With B2GP-PLYP-D3(BJ)//ωB97X-D3(BJ), we obtain for the gas-phase dissociative electron attachment e⁻ + Zr(NHtBu)(OMe)3 → Zr(OMe)3⁻ + NHtBu (remark: not checked against measurements) a thermodynamic threshold (T = 0 K) of 3.78 eV.

Calculations on the gas-phase ion-pair formation e⁻ + LaH(NEtMe)2 → La(NEtMe)2⁺ (rearranged) + H⁻ + e⁻ with B2GP-PLYP-D3(BJ)//ωB97X-D3(BJ) (remark: not checked against measurements) yield a thermodynamic threshold (T = 0 K) of 6.72 eV.

With B2GP-PLYP-D3(BJ)//ωB97X-D3(BJ), we obtain for the gas-phase dissociative ionization e⁻ + Zr(SiMe3)(OMe)3 → Zr(OMe)3 + SiMe3⁺ + 2 e⁻ (remark: not checked against measurements) a thermodynamic threshold (T = 0 K) of 8.77 eV.

Calculations on the gas-phase dissociative ionization e⁻ + GaMe2(hmds) → GaMe(hmds) + CH3⁺ + 2 e⁻ (hmds: bis(trimethylsilyl)amido) with r²SCAN-D4//ωB97X-D3(BJ) (remark: not checked against measurements) yield a thermodynamic threshold (T = 0 K) of 13.11 eV.

With r²SCAN-D4//ωB97X-D3(BJ), we obtain for the gas-phase dissociative electron attachment e⁻ + LaCl3(PMe3) → LaCl2(PMe3)⁻ + Cl (remark: not checked against measurements; a ground state's spin is unsure) a thermodynamic threshold (T = 0 K) of 4.79 eV.

With ωB97M-V//ωB97X-D3(BJ), we obtain for the gas-phase dissociative ionization e⁻ + Co(MeCp)(C4H6) → Co(MeCp) + 1,3-C4H6⁺ + 2 e⁻ (ligand: butadiene) (remark: not checked against measurements) a thermodynamic threshold (T = 0 K) of 11.04 eV.

With PBE0-D3(BJ)//ωB97X-D3(BJ), we obtain for the gas-phase ion-pair formation e⁻ + MgCp2(OH2) → MgCp(OH2)⁺ + Cp⁻ + e⁻ (remark: not checked against measurements) a thermodynamic threshold (T = 0 K) of 6.55 eV.

With PBE0-D3(BJ)//ωB97X-D3(BJ), we obtain for the gas-phase dissociative ionization e⁻ + MgCpPh → MgPh + Cp⁺ + 2 e⁻ (remark: not checked against measurements) a thermodynamic threshold (T = 0 K) of 11.71 eV.

Calculations on the gas-phase dissociative ionization e⁻ + Ru(OMe)3 → Ru(OMe)2 + OCH3⁺ (rearranged) + 2 e⁻ with CCSD(T)//ωB97X-D3(BJ) (remark: not checked against measurements) yield a thermodynamic threshold (T = 0 K) of 10.05 eV.

With CCSD(T)//ωB97X-D3(BJ), we obtain for the gas-phase dissociative ionization e⁻ + AcOtBu → tBu + OAc⁺ (rearranged) + 2 e⁻ (parent molecule: tert-butyl acetate) a thermodynamic threshold (T = 0 K) of 11.49 eV.

With PBE0-D3(BJ)//ωB97X-D3(BJ), we obtain for the gas-phase dissociative electron attachment e⁻ + ZrH(vinyl)3 → Zr(vinyl)3⁻ (rearranged) + H (remark: not checked against measurements; a ground state's spin is unsure) a thermodynamic threshold (T = 0 K) of 2.50 eV.

Calculations on the gas-phase dissociative ionization e⁻ + MnCp(CO)2(NH3) → MnCp(CO)(NH3) + CO⁺ + 2 e⁻ with PBE0-D3(BJ)//ωB97X-D3(BJ) (remark: not checked against measurements; the double hybrid and the other functionals disagree; a ground state's spin is unsure) yield a thermodynamic threshold (T = 0 K) of 15.54 eV.